r2SCAN+rVV10 predicts that tricarbonyl(2,3-dimethylbutadiene)ruthenium adsorbed on a full inhibitor layer of acetic acid (bound by AcOH + OH* → C2H3O2* + H2O; 3.4 per nm²), less one molecule per cell, on a-SiO2 (4.1 OH/nm²) (slab cell with a surface area of 1.45 nm²) (remark: not checked against measurements; one patch of a glass that a learned potential made; the slab has a lower form) has a molecular E_ads, negative for exothermic adsorption of -0.74 eV. r2SCAN+rVV10 gives the reaction Si-O + HCl → Si-Cl + H-O of one molecule with one Si-O bond in Si32C16O48H32 supercell representing OSG (SiCOH) with one CH2 bridge per three oxygen bridges (post-reaction configuration for one bond chosen for a low-lying saddle point, originally 1.63 Å long, with target Si attached to 2 O and 2 C and departing O to 2 Si at 134° relative to the bond) (remark: the glass is a bond-switching model; the attacked bond doesn't fully break) a Si···O separation of the attacked centre and the leaving atom of 1.81 angstrom, a distance between the attacked Si and the Cl of the molecule of 2.38 angstrom, an interatomic distance between the reacting molecule's Cl and the migrating H of 3.65 angstrom and a leaving O–transferred H separation of 0.98 angstrom. HSE06 predicts that a Fe dopant on a Ti site in anatase (TiO2) (charge -2, spin 2, about D2d symmetry, nucleus: Ti with 6 O at 1.83 to 2.00 Å, 3.75 Å from the atom with the most spin, mean of 4 alike) has a Voronoi spin population of the atom of 0.007 electrons, a PAW-sphere s spin population of the atom of 0.001 electrons and a d-projected spin magnetization within the atom's PAW sphere of 0.008 electrons. a collision-limit estimate on ωB97M-V//PBE0-D3(BJ) with Lindemann falloff predicts that the gas-phase reaction Al(acac)Cl2 → Al(CH3C(O)CHC(CH2)O)Cl2 + H (acac: acetylacetonate) (remark: not checked against measurements) has an upper bound on the rate constant as log10(k/s⁻¹), 300 °C, 100 Pa N2 of -18.9. HSE06-D3//r2SCAN+rVV10 gives B2H6 adsorption on clean Ia-3 Y2O3(111) (coverage 0.52 × 10¹⁴ cm⁻², molecular state) (remark: not checked against measurements; at best metastable, as a reacted form is lower in r2SCAN+rVV10) an adsorption energy (negative if bound) of -0.71 eV. transition-state theory on rev-vdW-DF2//r2SCAN+rVV10 predicts that the reaction O-H* + RuCpEt(CO)2 → O-RuEt(CO)2* + CpH (RuCpEt(CO)2 = dicarbonyl(cyclopentadienyl)(ethyl)ruthenium) on monoclinic ZrO2(-111), hydroxylated (4.5 bridging OH per nm²) (surface cell area 1.33 nm², p = 10 Pa) (remark: this method missed its lab check on sticking probabilities) has an Arrhenius activation energy referenced to the adsorbed state at 250 °C of 1.11 eV, a log10 of the forward rate constant from the adsorbed state (s⁻¹) at 250 °C of 2.8, a log10 of the backward rate constant (s⁻¹) at 250 °C of 12.4 and a log10 of the reactive uptake coefficient at 250 °C of -11.7. r2SCAN+rVV10 gives one Ne atom in borophosphosilicate glass (BPSG) with 3 B and 2 P atoms per 14 Si atoms (Si28B6P4O75 cell) (at one cell's bottleneck, in a ring of 5 Si, 3 B, 1 P and 9 O atoms, centred 1.92 Å from the nearest atom of the undisturbed glass, closest contact Ne to B 2.30 Å, at the transition state) (remark: the glass is a bond-switching model; the top is approximate, as no saddle converged) a Bader charge on Ne of -0.03 e, a displacement of the most displaced atom of the amorphous host of 0.53 angstrom and a distortion energy of the glass matrix of 0.23 eV. r2SCAN+rVV10 gives an m-Hf0.5Zr0.5O2 (-101) slab in vacuum (P21/c, 8 cation layers) (alternate-plane Hf/Zr ordering, 1 O_ads (peroxo) per 35 Å² on each side) (remark: not checked against measurements) a surface stress σs parallel to the 5.21 Å side of the cell (+ tensile, − compressive) of 0.18 N/m, a diagonal component of the surface stress tensor perpendicular to the 5.21 Å lattice vector (tension taken as positive) of 0.89 N/m and a magnitude of the surface shear stress along the 5.21 Å cell edge of 0.17 N/m. PBEsol predicts that wurtzite-structure Al0.67Sc0.33N with 16.7% of its cation sites occupied by Ga ((0001) layer biaxially strained by -1%, one Al24Sc16Ga8N48 quasirandom cell, no configurational averaging) (remark: not checked against measurements) has a longitudinal acoustic velocity along c (open circuit) of 8.18 km/s. RPBE//rev-vdW-DF2 predicts that the reaction MoH2Cp2(g) + 4 SiH3Cl(g) → MoSi2(s) + CpH(g) + 2 SiCl2(g) + 5/2 C2H2(g) + 13/2 H2(g) (remark: this method missed its lab check, putting depositions too far uphill) has an electronic reaction energy ΔEr of 5.89 eV, a ΔG_rxn (200 °C, each gas at 1 bar) of 0.88 eV, a ΔG_rxn (300 °C, each gas at 1 bar) of -0.07 eV and a ΔG_rxn (400 °C, each gas at 1 bar) of -1.01 eV. PBEsol gives an N vacancy in a stack of amorphous Ta2O5 between TiN(001) electrodes (in the electrode's outer plane at interface 1, at a site bonded to 1 Ta + 5 Ti, 8.6×10¹³ per cm²) (remark: one site in one model; not checked against measurements) an E_form (EF = electrode Fermi level, μ referenced to molecular N2) of 3.27 eV. CCSD(T)//ωB97X-D3(BJ) gives the gas-phase dissociation MoO2HCl → Mo(O)HCl + O (remark: not checked against measurements; some of this molecule's thresholds have a large triples correction) a bond strength (BDE, 0 K) of 6.40 eV. r2SCAN+rVV10 on r2SCAN geometries gives amorphous AlN with one added Ru atom (charge state q = +1, electron chemical potential at midgap, average over the cells' most stable sites) (remark: not checked against measurements; a learned potential made the glass) an E_sol vs. bulk Ru of 3.12 eV and an E_sol vs. isolated Ru atom of -3.55 eV. rev-vdW-DF2//r2SCAN+rVV10 predicts that the reaction SiH2Cl2(g) → SiH2Cl* + Cl* (dissociative adsorption) at two bonded surface atoms (bare Ge and bare Ge) on otherwise hydrogen-covered germanium (110) surface (lateral cell area of 1.36 nm²) (remark: not checked against measurements) has an adsorption energy of the reactant before it reacts (negative values mean binding) of -0.31 eV and an E_rxn (product vs. separated reactants) of -1.22 eV. scalar-relativistic Hartree-Fock gives an isolated neutral As–Ta atom pair (lowest-lying state found, central collision (b = 0), energy in the centre-of-mass frame) (remark: not checked against measurements; lacks spin-orbit coupling, which matters here) an apsis of the collision at 1 eV of 1.990 angstrom, an apsis of the collision at 3 eV of 1.871 angstrom, an apsis of the collision at 10 eV of 1.673 angstrom, an apsis of the collision at 30 eV of 1.428 angstrom and an apsis of the collision at 100 eV of 1.146 angstrom. LAK on r2SCAN+rVV10 geometries predicts that 2H-WS2 (P63/mmc) with P on 1% of the S sites (3.7×10²⁰ cm⁻³) (bulk layered crystal, periodic array of neutral dopants, at the undoped r2SCAN+rVV10 lattice, no spin-orbit coupling) (remark: the same calculation in HSE06 missed its lab check) has a Drude effective mass for an equal density of holes in the rigid bands of the undoped host of 0.692 m0 and an unscreened plasmon energy of the undoped host at matched hole density in the rigid-band approximation (RBA) of 0.856 eV. optB88-vdW on rev-vdW-DF2 geometries gives an ordered monolayer of the carboxylic acid C5H10O2 (R-COOH → RCOO* + ½ H2, R = butyl) on unmodified ruthenium (0001) (grafting density 4.54 molecules/nm², 2 per simulation cell) (remark: not checked against measurements) a ΔE_rxn per molecule (vs uncoated surface + gas, negative if favourable) of -1.92 eV. r2SCAN+rVV10//rev-vdW-DF2 predicts that the β-Mo2N(001) surface reaction Mo(NH)Br(ad) + H(ad) → Mo(NH)(ad) + HBr(ad) (Mo/N termination) (remark: the same calculation in rev-vdW-DF2 missed its lab check; probably too high; only an estimate, as no saddle converged; the top lies below the separated reactants or products) has an activation energy relative to the separately adsorbed reactants of 2.94 eV. HSE06 on r2SCAN geometries predicts that an O atom (bonded to 3 In and 1 Zn; 3.36 Å from the defect) at an O vacancy holding one H (charge +1; as H on metal; the missing O was bonded to 2 In and 2 Zn; nearest metals Zn at 1.8 Å, Zn at 2.0 Å, In at 2.3 Å, In at 2.6 Å and Ga at 3.4 Å) in non-crystalline In–Ga–Zn oxide with [In]:[Ga]:[Zn] = 2:1:1 (remark: such values missed their lab check; a learned potential made the glass) has a ¹⁷O QCC (C_Q) of 3.97 MHz. vdW-DF2 predicts that N2O adsorbed on θ-TaN(0001), with a full layer of NH in the places of the next N (coverage 1.12 per nm², intact) (remark: not checked against measurements; an idealized termination; at best metastable, as a reacted form is lower in r2SCAN+rVV10) has an adsorption energy (negative if bound) of -0.19 eV. rev-vdW-DF2 gives an ordered monolayer of the carboxylic acid C19H38O2 (R-COOH → RCOO* + H*, R = octadecyl, H* on a surface anion) on clean alpha-Al2O3 (0001) (grafting density 5.11 molecules/nm², 1 per simulation cell) (remark: not checked against measurements) a ΔE_rxn per molecule (vs uncoated surface + gas, negative if favourable) of -3.51 eV and an area-normalized reaction energy with respect to the uncoated substrate and the vapor (negative values favorable) of -17.9 eV/nm². rev-vdW-DF2 on r2SCAN+rVV10 geometries gives the reaction Si-O + HCl → Si-Cl + H-O of one molecule with one Si-O bond in H-free a-SiO_xC_y with 9 at.% C (cell composition Si42C10O64) (at a typical Si–O–Si linkage of 131°, breaking bond 1.67 Å, target Si bonded to 3 O and 1 C, leaving O to 2 Si) (remark: barely checked against measurements; the glass is a bond-switching model; probably about 0.2 eV too low, to judge by coupled cluster on molecules) a TS energy (relative to the isolated molecule and bare glass) of 1.70 eV and a reaction barrier measured from the molecule's most stable state beside the bond of 2.21 eV. ωB97M-V/SMD//B3LYP-D4 predicts that the aqueous cleavage of the In-O bond of In(OH)2(H2O)-OSi(OH)3 (a cluster model of a silicate of In) by F⁻ (3 further explicit waters, etchant at 1 mol/L, a path on which the metal first binds the new group) (remark: this method missed its lab check; the change with temperature is unreliable; the metal has fewer neighbors than in many solids, so may react far more easily than its film; the metal may hold too few waters; ωB97M-V's barriers on metals are below measured ones; forms with a further bridge, which can be much lower, were left out) has a largest free energy barrier at 80 °C measured from the reactants or any preceding minimum of 39.6 kJ mol⁻¹ and a log10 k (Eyring, per bond, k in s⁻¹, 80 °C, 1 M etchant) of 7.0. LDA predicts that polar orthorhombic (Pca21) ZrO2 with Ce on 12.5% of the cation sites (cell and ions relaxed to zero stress, single Zr28Ce4O64 SQS cell) has an a-axis lattice constant of 5.243 angstrom, a unit-cell parameter b of 5.068 angstrom and a c-axis lattice constant of 5.092 angstrom. HISS predicts that amorphous indium gallium oxide (1:2 In:Ga) with one O replaced by F (O site originally coordinated by Ga (1.82 Å) and two In (2.10 and 2.21 Å)) (remark: a learned potential made the glass; not checked against measurements; one site in one model) has a ΔE for filling V_O with ½F2 (q = 0 → +1, EF = E_CBM, negative if favorable) of -4.17 eV and a ΔE for filling V_O with ½F2 (q = +2 → +1, EF = E_CBM, negative if favorable) of -5.49 eV. harmonic transition-state theory on optB88-vdW//rev-vdW-DF2 gives the reaction SiH3SiH2SiH2* → SiH3SiH2* + SiH2* on Si-terminated TiSi(210) (axes b < c < a) (remark: the same calculation in rev-vdW-DF2 missed its lab check on barriers; an adsorbate has partly split) a base-10 logarithm of the forward reaction rate constant in s⁻¹ at 200 °C of 5.9, a base-10 logarithm of the forward reaction rate constant in s⁻¹ at 300 °C of 7.3 and a base-10 logarithm of the forward reaction rate constant in s⁻¹ at 400 °C of 8.2. r2SCAN+rVV10 gives a short-circuited Ru(0001)/Hf0.5Zr0.5O2(111)/Ru(0001) capacitor with a polar Pca2_1 film (6 cation planes thick, ordered alloy, hcp Ru strained to fit the film, abrupt single-domain model, polarization counted from cubic fluorite, with Si in place of all the outermost cations at its top interface, polarized toward the top interface) (remark: the same calculation in HSE06 missed its lab check; the film became distorted at an interface) an n-type SBH (polarization away from the interface) of 1.85 eV, an n-type SBH (polarization into the interface) of 2.33 eV, a Schottky barrier for holes ΦBp (P away from the contact) of 2.62 eV and a Φp (P pointing toward the interface) of 2.15 eV. harmonic transition-state theory on RPBE//rev-vdW-DF2 predicts that the dissociation of an adsorbed C6 chain into CCCC* and C2* on the Al-terminated RuAl(100) surface (chain-C6: a chain of bare carbon atoms) has a base-10 logarithm of the forward reaction rate constant in s⁻¹ at 200 °C of -6.5, a base-10 logarithm of the forward reaction rate constant in s⁻¹ at 300 °C of -3.2, a base-10 logarithm of the forward reaction rate constant in s⁻¹ at 400 °C of -0.9 and a log10(k_rev/s⁻¹) at 300 °C, per site at unit coverages of 2.1. r2SCAN + dilute-defect thermodynamics gives CuAl2 [I4/mcm] (0.2 at.% excess Cu) (remark: this method missed its lab check on diffusion in compounds; a lower path may exist) a total effective activation energy Qc for diffusion parallel to the c axis by the Cu antisite/vacancy defect pair at 300 °C, sum of formation and migration terms of 1.59 eV. r2SCAN + transition-state theory with r2SCAN vibrations gives the palladium adatom on a (11-20)-oriented, Pd-terminated surface of Fe2P-structure Pd2Si (bulk-terminated, minimum-surface-energy termination) (remark: this method missed its lab check on pure metals' adatoms; the vibrations may not be converged with the k-points; this ideal face wouldn't be stable in equilibrium; the crystal distorts easily, so it may depend on the cell; may be far off, as the crystal is nearly unstable; an unusually small prefactor, for which the harmonic approximation is untested) a log10 of the single-defect diffusivity in the [001] direction in cm² s⁻¹ at 300 °C of -11.5. PBEsol gives perovskite-type CaHfO3 (P21/m film in (001) orientation, strained -3% along both in-plane directions, a ≤ b in the pseudocubic basis) (remark: the same calculation in PBEsol on the r2SCAN+rVV10 structure missed its lab check) an a-axis high-frequency permittivity ε∞ of 4.48, an electronic dielectric constant ε∞ along b of 4.38 and a high-frequency dielectric constant along c of 4.53. PBE0-D3(BJ)//ωB97X-D3(BJ) predicts that formation of a rearranged CF3CF2CFCF2CF2CF3⁺ ion via e⁻ + C6F14 → CF3CF2CFCF2CF2CF3⁺ + F + 2e⁻ in the gas phase (parent molecule: perfluorohexane) has an Eth (thermochemical, 0 K) of 13.97 eV.